First-principles data

| formula | symmetry | case | functional | remark | result | measured |
|---|---|---|---|---|---|---|
| Sn3Si4C5 | P3m1 | - | MACE-MPA-0 (machine-learned potential) | - | elastic stiffness c11 74.38 GPa; elastic stiffness c12 98.77 GPa; elastic stiffness c13 91.84 GPa; elastic stiffness c33 163.6 GPa; elastic stiffness c44 16.70 GPa | - |
| Sr2ZrAu3Sb4 | #115 | - | LDA | - | E_form -0.57 eV per atom | - |
| perfluoronaphthalene (C10F8) | - | external pressure of 1 GPa | PET-OMat-S+D3(BJ) (machine-learned potential) | without LO-TO splitting | highest phonon wavenumber at q = 0 (without LO–TO splitting) 1611 cm⁻¹ | - |
| C12H32N2Se9 | #5 | - | r2SCAN+D3(BJ) | doubtful | hole effective mass (harmonic mean over directions) 3.847 m₀ | - |
| Ba2AuAg3Sn4 | #115 | - | r2SCAN | - | mean atomic volume 26.7 A^3/atom | - |
| inverse perovskite Ti3InN | - | -2.4% biaxial strain parallel to (111) | PET-OMat-S+D3(BJ) (machine-learned potential) | - | mean atomic volume 14.0 A^3/atom | - |
| InNi5 | #189 | - | WC | - | net magnetization 0.22 μB per atom | - |
| LiFeI4 | #10 | ferromagnetic configuration | optB88-vdW+SOC | - | DOS within ~0.4 eV of EF 0.897 states/eV per atom; maximum local spin moment 3.371 μB; maximum on-site orbital magnetic moment (absolute value) 0.198 μB | - |
| Mo2HfPtSe8 | #10 | external pressure of 2 GPa | rev-vdW-DF2 | - | DOS within ~0.4 eV of EF 0.630 states/eV per atom | - |
| Be2Cd3S4Te | #160 | - | PBEsol | - | me* 0.18 m₀ | - |
| xenon | #225 | - | HSEsol | - | calculated energy band gap 7.32 eV | Xe (solid): band gap 9.3 eV (solid, at zero pressure) |
| CsKNaSb | P-3m1 | - | HSE06 | - | calculated Eg^dir 1.088 eV | - |